Compound  Symmetry  System  measured  Method  Work function Φ [eV]
GaSnTe2  P4/mmm  (110) surface, 6.1 Å film  -  rev-vdW-DF2  4.58
Al4Sr  -  (100) thin film, thickness of about 9 Å, with substitution of the outermost Sr by La  -  PBEsol  3.98
orthorhombic Al4TaTi (010) surface  Amm2, orthorhombic  7.9-Å-thick slab  -  PBE  4.33
orthorhombic vanadium(III) oxychloride  Pmmn, orthorhombic  2D slab, 1-layer  -  LDA  5.39
rhombohedral BiGaMg4 (11-20) surface  R-3m, rhombohedral  7.0-Å-thick slab  -  PBEsol  3.89
Re2Ni4GaAl  C2/m  (100) surface, 3.5 Å film  -  r2SCAN  4.70
tetragonal Al4Ba (100) surface  I4/mmm, tetragonal  9.0-Å-thick slab  -  PBEsol  3.53
orthorhombic dinickel silicide (100) surface  Pnma, orthorhombic  4.9-Å-thick slab  Ni2Si (Pnma): work function 4.79 eV (polycrystal)  PBEsol  4.88